DFT results

La₁₂Ni₅Zn (Immm)
functional: DFT-r2SCAN
average Bader charge of La: 0.75 e
average Bader charge of Ni: -1.48 e
average Bader charge of Zn: -1.60 e

VFe₂Zn (P4/mmm)
functional: DFT-r2SCAN
reflectivity for light of wavelength 450 nm: 56 %
reflectivity for light of wavelength 550 nm: 60 %
reflectivity for light of wavelength 633 nm: 61 %
reflectivity for light of wavelength 650 nm: 60 %

RbHgFe₂Br₈ (P1̄)
functional: r²SCAN+U+rVV10
theoretical energy gap including spin-orbit interaction: 1.40 eV

Ni₂NbAl (P6₃/mmc)
functional: DFT-r2SCAN
Vzz(Ni): 0.68 ×10²¹ V/m²
ηQ(Ni): 0.00
absolute value of the nuclear quadrupole coupling constant of nickel: 2.65 MHz
highest zero-field quadrupole resonance frequency of the Ni nuclei: 1.33 MHz
Vzz(Nb): -10.3 ×10²¹ V/m²
ηQ(Nb): 0.00